Simulation summary

compound	space group	functional	remark	formation energy from the elements [eV atom⁻¹]
tetragonal AlAgLa$_{4}$	No. 123	vdW-DF-cx	doubtful: it includes the strain energy of another functional's geometry	-0.16